First-principles data

crystal	symmetry	theory	result
tetragonal strontium iridium platinum germanide (SrIrPtGe2)	No. 129	DFT (r2SCAN)	nearest-neighbour bond length d(Ir–Ge) 2.50 angstrom; nearest-neighbour bond length d(Pt–Ge) 2.52 angstrom; nearest-neighbour bond length d(Sr–Pt) 3.29 angstrom
PdTi4Se8	R-3m	hybrid DFT (HSE06)	calculated E_g 0.00 eV
tetragonal Mg-Zn-In compound Mg4Zn3In	No. 123	DFT (r2SCAN)	nearest-neighbour bond length d(Mg–Zn) 2.84 angstrom; nearest-neighbour bond length d(Mg–In) 2.97 angstrom
monoclinic Cs2Cu(SeO3)2	No. 12	DFT (r2SCAN)	calculated E_g 1.25 eV
orthorhombic Ca-Cu-In compound CaCu3In2	No. 63	DFT (r2SCAN)	imaginary part of the interband dielectric function at 0.5 eV 99; imaginary part of the interband dielectric function at 0.75 eV 67; imaginary part of the interband dielectric function at 1 eV 41; imaginary part of the interband dielectric function at 1.25 eV 27; imaginary part of the interband dielectric function at 1.5 eV 18; imaginary part of the interband dielectric function at 2 eV 20
Sr4CrN4	Pnma	DFT (r2SCAN)	calculated minimum direct band gap 1.41 eV
hexagonal Pd-Pt-Sn compound PdPtSn	No. 194	DFT (r2SCAN)	spectral reflectance R(λ) at 450 nm 46 %; spectral reflectance R(λ) at 550 nm 48 %; spectral reflectance R(λ) at 633 nm 55 %; spectral reflectance R(λ) at 650 nm 56 %
monoclinic calcium zirconium nitride (CaZr5N6)	No. 12	DFT (r2SCAN)	n(Zr 4d) per atom summed over filled states 2.4; occupied Zr 4d band center relative to the Fermi level -4.20 eV; n(N 2p) per atom summed over filled states 4.2; occupied N 2p band center relative to the Fermi level -4.79 eV